{"formula": "ordered PbSe₀.₅Te₀.₅", "sg": "Pmm2", "xc": "optPBE-vdW", "ΔH_f [eV atom⁻¹]": -0.5}
{"formula": "Sn₂OF₂", "sg": "C2/m", "xc": "mBEEF", "remark": "doubtful: it includes the strain energy of another functional's geometry", "ΔH_f [eV atom⁻¹]": -2.0}
{"formula": "SrCaAg₂Au₂Si₄", "sg": "C222", "xc": "mBEEF", "ΔH_f [eV atom⁻¹]": -0.4}
{"formula": "Ti₃Ir₂CoAl₃", "sg": "P6̄2m", "xc": "TM", "ΔH_f [eV atom⁻¹]": -0.7}